DFT results

With DFT-PBEsol, we obtain for the (10-11) surface of rhombohedral Ba4Au3 in R-3m, rhombohedral (9.4 Å thick film) a specific surface energy of 0.49 J m⁻².
With DFT-PBEsol, we obtain for the (001) surface of monoclinic Au2Ga5 in C2/c, monoclinic (12.3 Å thick film) a specific surface energy of 0.64 J m⁻².